formula & space group & system & theory & remark & result \\
\hline
HfCuCaO4 & I4mm, #107 & - & DFT (r2SCAN) & doubtful & density of states within about 0.2 eV of the Fermi level 0.093 states/eV per atom \\
CsCl-type RuSi & Pm-3m, #221 & biaxially strained by -1% in the (001) plane & DFT-PBE & doubtful: the k-mesh, or the interpolation on it, may be too coarse & density of states within about 0.2 eV of the Fermi level 0.134 states/eV per atom \\
NiCo2Si6 & I4/mmm, #139 & - & DFT (r2SCAN) & - & density of states within about 0.2 eV of the Fermi level 0.228 states/eV per atom \\
Si3CGe2 & P3m1, #156 & - & SCAN & doubtful & density of states within about 0.2 eV of the Fermi level 0.086 states/eV per atom \\
Pb4GeSn3 & P2, #3 & - & DFT (LDA) & - & density of states within about 0.2 eV of the Fermi level 0.122 states/eV per atom \\
MoNbS4 & P-6m2, #187 & - & DFT (LDA) & - & density of states within about 0.2 eV of the Fermi level 0.430 states/eV per atom \\
AlGaNSb & P3m1, #156 & - & DFT (LDA) & - & density of states within about 0.2 eV of the Fermi level 0.349 states/eV per atom \\
Ni6CoMn & P4/mmm, #123 & [001] axis strained uniaxially by -3% & DFT-PBE & - & density of states within about 0.2 eV of the Fermi level 1.181 states/eV per atom; spin polarisation near the Fermi level -66.52 %; largest spin moment on one atom 3.365 μB; energy relative to the unstrained cell 4.685 meV/atom; uniaxial stress, positive in tension -4.495 GPa \\
TiNbCN & P3m1, #156 & - & DFT-PBE & - & density of states within about 0.2 eV of the Fermi level 0.446 states/eV per atom; mean Fermi velocity 3.277 10⁵ m/s \\
TiPbLiH6 & F-43m, #216 & biaxially strained by +2% in the (001) plane & DFT-PBE & - & density of states within about 0.2 eV of the Fermi level 0.422 states/eV per atom; spin polarisation near the Fermi level 59.77 %; largest spin moment on one atom 0.249 μB; energy relative to the unstrained cell 1.983 meV/atom; mean in-plane stress, positive in tension 1.292 GPa \\
NbTaTiC3 & I4mm, #107 & biaxially strained by -0.8% in the (001) plane & MS2 & - & density of states within about 0.2 eV of the Fermi level 0.323 states/eV per atom \\
VTiSi4 & F222, #22 & at 1.5 GPa & DFT (r2SCAN) & - & density of states within about 0.2 eV of the Fermi level 0.309 states/eV per atom \\
Nb2CN & Imm2, #44 & - & r²SCAN+rVV10 & - & density of states within about 0.2 eV of the Fermi level 0.508 states/eV per atom; mean Fermi velocity 3.477 10⁵ m/s \\
Y2Li2MgSn & P3m1 & on the lattice of Y2Ag2MgSn & DFT-PBEsol & - & density of states within about 0.2 eV of the Fermi level 0.891 states/eV per atom \\
VFe2Al & Fm-3m & -1.5% uniaxial strain along [001] & WC & doubtful & density of states within about 0.2 eV of the Fermi level 0.090 states/eV per atom \\
Bi3As5 & R3m, #160 & at 3 GPa & PBE+D3 & doubtful & density of states within about 0.2 eV of the Fermi level 0.073 states/eV per atom \\
Ti4InAlN2 & P-6m2 & +1.2% biaxial strain in the (11-20) plane & DFT-PBEsol & - & density of states within about 0.2 eV of the Fermi level 0.496 states/eV per atom; energy relative to the unstrained cell 3.958 meV/atom; mean in-plane stress, positive in tension 3.950 GPa \\
NbNi3 & I4/mmm & at 6 GPa & revPBE & - & density of states within about 0.2 eV of the Fermi level 0.406 states/eV per atom; mean Fermi velocity 4.123 10⁵ m/s \\
AlCu2Ni & P2/m, #10 & biaxially strained by +2.4% in the (010) plane & optB88-vdW & - & density of states within about 0.2 eV of the Fermi level 0.433 states/eV per atom; mean Fermi velocity 5.475 10⁵ m/s; energy relative to the unstrained cell 8.842 meV/atom; mean in-plane stress, positive in tension 4.732 GPa \\
Fe2Ni5 & Immm & - & optB88-vdW & - & density of states within about 0.2 eV of the Fermi level 1.057 states/eV per atom; spin polarisation near the Fermi level -69.44 %; largest spin moment on one atom 2.642 μB \\
Pd2In & P63/mmc & - & DFT (LDA) & - & density of states within about 0.2 eV of the Fermi level 0.344 states/eV per atom \\
TiMoTe4 & - & sheet & DFT-PBEsol & - & density of states within about 0.2 eV of the Fermi level 0.728 states/eV per atom \\
MoAlC & P31m, #157 & - & DFT-PBE & - & density of states within about 0.2 eV of the Fermi level 0.650 states/eV per atom \\
Mo2VS3Se3 & P3m1, #156 & cell parameters taken from NbMo2S3Se3 & DFT (LDA) & - & density of states within about 0.2 eV of the Fermi level 0.321 states/eV per atom; spin polarisation near the Fermi level -19.59 %; largest spin moment on one atom 0.406 μB \\
hexagonal WN & P-6m2, #187 & - & RPBE & - & density of states within about 0.2 eV of the Fermi level 0.538 states/eV per atom; mean Fermi velocity 6.811 10⁵ m/s \\
AlAg5Sc2 & R-3m, #166 & - & DFT-PBE & - & density of states within about 0.2 eV of the Fermi level 0.609 states/eV per atom \\
NbHfCN & P3m1, #156 & - & DFT-PBEsol & - & density of states within about 0.2 eV of the Fermi level 0.173 states/eV per atom; mean Fermi velocity 4.793 10⁵ m/s \\
PdNi3Al4 & P4/mmm & - & DFT-PBEsol & - & density of states within about 0.2 eV of the Fermi level 0.385 states/eV per atom \\
NbVC2 & P-6m2, #187 & biaxially strained by -3% in the (0001) plane & DFT-PBE & - & density of states within about 0.2 eV of the Fermi level 0.599 states/eV per atom; mean Fermi velocity 3.407 10⁵ m/s; energy relative to the unstrained cell 28.38 meV/atom; mean in-plane stress, positive in tension -15.72 GPa \\
VMoS2Se2 & P3m1, #156 & - & DFT (LDA) & doubtful: the average over energy may be far from the value at the Fermi level itself, and can even change the other way & density of states within about 0.2 eV of the Fermi level 0.562 states/eV per atom; spin polarisation near the Fermi level -24.52 % \\
simple cubic Sb & - & at 1 GPa & PW91 & - & density of states within about 0.2 eV of the Fermi level 0.494 states/eV per atom; mean Fermi velocity 15.70 10⁵ m/s \\
Ga2InAu3C3 & P-62m, #189 & - & DFT-PBEsol & doubtful & density of states within about 0.2 eV of the Fermi level 0.159 states/eV per atom \\